DFT results

With r2SCAN, we obtain for Ti3S4 (P63/m, No. 176) a plasma energy of 1.8 eV, a root mean square Fermi speed of 0.30 ×10⁶ m/s, a coupling weighted logarithmic mean phonon energy of 26 meV, a coupling weighted root mean square phonon energy of 29 meV, a lambda times mean square phonon energy of 190 meV² and a phonon energy below which half of lambda lies of 24 meV.

With r2SCAN, we obtain for barium zirconium silicate (P-6c2, No. 188) (300 K) a median free path (heat carriers) of 19 nm, a median speed (heat carriers) of 2.9 km/s and a median lifetime (heat carriers) of 7.9 ps.